- BH2F/Ru(0001): rev-vdW-DF2 (remark: this method missed its lab check; a bond is so stretched that an adsorbate may be little more than its pieces) adsorption energy E_ads (negative = bound) -2.20 eV, formation energy E_f with respect to gaseous BH3, HF and H2 -3.63 eV